formula; symmetry; theory; density [g/cm^3]; average distance from each atom to its closest neighbor [angstrom]; cell parameter a [angstrom]; c-axis length [angstrom]; average of the 3 shortest interatomic distances from the Sb site [angstrom]
SbB5N6; P-6m2; PBE+D3(BJ); 3.257; 1.652; 2.861; 18.69; 1.652